Relaxed structures from a DFT study of Re (P63/mmc); in tension along [2-1-10]

They can include metastable forms, forms that only their symmetry keeps from distorting, and reference structures, such as a clean host or a free molecule. Many lattices were held, and may come from another functional.

The crystal (Re), relaxed in r2SCAN with its tensile strain held at 1% and its other strains free:
{"group": "Cmcm", "cell": {"a": 2.784, "b": 4.755, "c": 4.453}, "sites": [["Re", "4c", 0, 0.1678, 0.75]]}

The crystal (Re), relaxed in r2SCAN with its tensile strain held at 2.5% and its other strains free:
{"group": "Cmcm", "cell": {"a": 2.825, "b": 4.729, "c": 4.438}, "sites": [["Re", "4c", 0, 0.1699, 0.75]]}

The crystal (Re), relaxed in r2SCAN with its tensile strain held at 5% and its other strains free:
{"group": "Cmcm", "cell": {"a": 2.894, "b": 4.681, "c": 4.404}, "sites": [["Re", "4c", 0, 0.1746, 0.75]]}

The crystal (Re), relaxed in r2SCAN with its tensile strain held at 7.5% and its other strains free:
{"group": "Cmcm", "cell": {"a": 2.963, "b": 4.634, "c": 4.364}, "sites": [["Re", "4c", 0, 0.1807, 0.75]]}

The crystal (Re), relaxed in r2SCAN with its tensile strain held at 10% and its other strains free:
{"group": "Cmcm", "cell": {"a": 3.032, "b": 4.591, "c": 4.317}, "sites": [["Re", "4c", 0, 0.1904, 0.75]]}

The crystal (Re), relaxed in r2SCAN with its tensile strain held at 8.75% and its other strains free:
{"group": "Cmcm", "cell": {"a": 2.998, "b": 4.616, "c": 4.333}, "sites": [["Re", "4c", 0, 0.1876, 0.75]]}

The crystal (Re), relaxed in r2SCAN with its tensile strain held at 8.12% and its other strains free:
{"group": "Cmcm", "cell": {"a": 2.98, "b": 4.626, "c": 4.348}, "sites": [["Re", "4c", 0, 0.1843, 0.75]]}

The crystal (Re), relaxed in r2SCAN with its tensile strain held at 12.5% and its other strains free:
{"group": "Cmcm", "cell": {"a": 3.101, "b": 4.54, "c": 4.287}, "sites": [["Re", "4c", 0, 0.195, 0.75]]}

The crystal (Re), relaxed in r2SCAN with its tensile strain held at 17.5% and its other strains free:
{"group": "Cmcm", "cell": {"a": 3.239, "b": 4.417, "c": 4.228}, "sites": [["Re", "4c", 0, 0.2053, 0.75]]}

The crystal (Re), relaxed in r2SCAN with its tensile strain held at 16.25% and its other strains free:
{"group": "Cmcm", "cell": {"a": 3.204, "b": 4.453, "c": 4.242}, "sites": [["Re", "4c", 0, 0.2026, 0.75]]}

The crystal (Re), relaxed in r2SCAN with its tensile strain held at 15.62% and its other strains free:
{"group": "Cmcm", "cell": {"a": 3.187, "b": 4.47, "c": 4.249}, "sites": [["Re", "4c", 0, 0.2014, 0.75]]}

The crystal (Re), relaxed in r2SCAN with its tensile strain held at 15% and its other strains free:
{"group": "Cmcm", "cell": {"a": 3.17, "b": 4.484, "c": 4.256}, "sites": [["Re", "4c", 0, 0.2001, 0.75]]}

The crystal (Re), relaxed in r2SCAN with its tensile strain held at 14.18% and its other strains free:
{"group": "Cmcm", "cell": {"a": 3.147, "b": 4.504, "c": 4.266}, "sites": [["Re", "4c", 0, 0.1985, 0.75]]}

The crystal (Re), relaxed in PBEsol with its tensile strain held at 1% and its other strains free:
{"group": "Cmcm", "cell": {"a": 2.784, "b": 4.757, "c": 4.443}, "sites": [["Re", "4c", 0, 0.1677, 0.75]]}

The crystal (Re), relaxed in PBEsol with its tensile strain held at 2.5% and its other strains free:
{"group": "Cmcm", "cell": {"a": 2.825, "b": 4.731, "c": 4.428}, "sites": [["Re", "4c", 0, 0.1695, 0.75]]}

The crystal (Re), relaxed in PBEsol with its tensile strain held at 5% and its other strains free:
{"group": "Cmcm", "cell": {"a": 2.894, "b": 4.686, "c": 4.398}, "sites": [["Re", "4c", 0, 0.1734, 0.75]]}

The crystal (Re), relaxed in PBEsol with its tensile strain held at 7.5% and its other strains free:
{"group": "Cmcm", "cell": {"a": 2.963, "b": 4.638, "c": 4.362}, "sites": [["Re", "4c", 0, 0.1779, 0.25]]}

The crystal (Re), relaxed in PBEsol with its tensile strain held at 10% and its other strains free:
{"group": "Cmcm", "cell": {"a": 3.032, "b": 4.596, "c": 4.32}, "sites": [["Re", "4c", 0, 0.1857, 0.75]]}

The crystal (Re), relaxed in PBEsol with its tensile strain held at 8.75% and its other strains free:
{"group": "Cmcm", "cell": {"a": 2.998, "b": 4.616, "c": 4.344}, "sites": [["Re", "4c", 0, 0.1807, 0.75]]}

The crystal (Re), relaxed in PBEsol with its tensile strain held at 12.5% and its other strains free:
{"group": "Cmcm", "cell": {"a": 3.101, "b": 4.546, "c": 4.285}, "sites": [["Re", "4c", 0, 0.191, 0.75]]}

The crystal (Re), relaxed in PBEsol with its tensile strain held at 9.38% and its other strains free:
{"group": "Cmcm", "cell": {"a": 3.015, "b": 4.606, "c": 4.333}, "sites": [["Re", "4c", 0, 0.1828, 0.75]]}

The crystal (Re), relaxed in PBEsol with its tensile strain held at 15% and its other strains free:
{"group": "Cmcm", "cell": {"a": 3.17, "b": 4.492, "c": 4.255}, "sites": [["Re", "4c", 0, 0.1951, 0.75]]}

The crystal (Re), relaxed in PBEsol with its tensile strain held at 17.5% and its other strains free:
{"group": "Cmcm", "cell": {"a": 3.239, "b": 4.425, "c": 4.223}, "sites": [["Re", "4c", 0, 0.2004, 0.75]]}

The crystal (Re), relaxed in PBEsol with its tensile strain held at 16.25% and its other strains free:
{"group": "Cmcm", "cell": {"a": 3.204, "b": 4.461, "c": 4.239}, "sites": [["Re", "4c", 0, 0.1974, 0.75]]}

The crystal (Re), relaxed in PBEsol with its tensile strain held at 15.62% and its other strains free:
{"group": "Cmcm", "cell": {"a": 3.187, "b": 4.478, "c": 4.248}, "sites": [["Re", "4c", 0, 0.1959, 0.75]]}

The crystal (Re), relaxed in PBEsol with its tensile strain held at 14.03% and its other strains free:
{"group": "Cmcm", "cell": {"a": 3.143, "b": 4.513, "c": 4.267}, "sites": [["Re", "4c", 0, 0.1935, 0.75]]}

The crystal (Re), relaxed in RPBE with its tensile strain held at 1% and its other strains free:
{"group": "Cmcm", "cell": {"a": 2.811, "b": 4.802, "c": 4.49}, "sites": [["Re", "4c", 0, 0.1676, 0.25]]}

The crystal (Re), relaxed in RPBE with its tensile strain held at 2.5% and its other strains free:
{"group": "Cmcm", "cell": {"a": 2.853, "b": 4.777, "c": 4.475}, "sites": [["Re", "4c", 0, 0.1695, 0.75]]}

The crystal (Re), relaxed in RPBE with its tensile strain held at 5% and its other strains free:
{"group": "Cmcm", "cell": {"a": 2.922, "b": 4.73, "c": 4.443}, "sites": [["Re", "4c", 0, 0.1734, 0.75]]}

The crystal (Re), relaxed in RPBE with its tensile strain held at 7.5% and its other strains free:
{"group": "Cmcm", "cell": {"a": 2.992, "b": 4.683, "c": 4.407}, "sites": [["Re", "4c", 0, 0.1779, 0.75]]}

The crystal (Re), relaxed in RPBE with its tensile strain held at 10% and its other strains free:
{"group": "Cmcm", "cell": {"a": 3.061, "b": 4.641, "c": 4.363}, "sites": [["Re", "4c", 0, 0.1861, 0.75]]}

The crystal (Re), relaxed in RPBE with its tensile strain held at 8.75% and its other strains free:
{"group": "Cmcm", "cell": {"a": 3.026, "b": 4.661, "c": 4.388}, "sites": [["Re", "4c", 0, 0.181, 0.25]]}

The crystal (Re), relaxed in RPBE with its tensile strain held at 12.5% and its other strains free:
{"group": "Cmcm", "cell": {"a": 3.131, "b": 4.59, "c": 4.328}, "sites": [["Re", "4c", 0, 0.1916, 0.75]]}

The crystal (Re), relaxed in RPBE with its tensile strain held at 9.38% and its other strains free:
{"group": "Cmcm", "cell": {"a": 3.044, "b": 4.651, "c": 4.377}, "sites": [["Re", "4c", 0, 0.1831, 0.75]]}

The crystal (Re), relaxed in RPBE with its tensile strain held at 15% and its other strains free:
{"group": "Cmcm", "cell": {"a": 3.2, "b": 4.535, "c": 4.298}, "sites": [["Re", "4c", 0, 0.1956, 0.75]]}

The crystal (Re), relaxed in RPBE with its tensile strain held at 17.5% and its other strains free:
{"group": "Cmcm", "cell": {"a": 3.27, "b": 4.468, "c": 4.267}, "sites": [["Re", "4c", 0, 0.2009, 0.75]]}

The crystal (Re), relaxed in RPBE with its tensile strain held at 16.25% and its other strains free:
{"group": "Cmcm", "cell": {"a": 3.235, "b": 4.505, "c": 4.282}, "sites": [["Re", "4c", 0, 0.198, 0.75]]}

The crystal (Re), relaxed in RPBE with its tensile strain held at 15.62% and its other strains free:
{"group": "Cmcm", "cell": {"a": 3.218, "b": 4.521, "c": 4.291}, "sites": [["Re", "4c", 0, 0.1964, 0.75]]}

The crystal (Re), relaxed in RPBE with its tensile strain held at 14.22% and its other strains free:
{"group": "Cmcm", "cell": {"a": 3.179, "b": 4.553, "c": 4.307}, "sites": [["Re", "4c", 0, 0.1942, 0.75]]}
